First-principles data

At the r2SCAN+SOC level, monoclinic CdInGaSe2Te2 in C2 (-1.2% uniaxial strain along [001]) shows an energy relative to the unstrained cell of 0.399 meV/atom and a uniaxial stress, positive in tension of -0.333 GPa.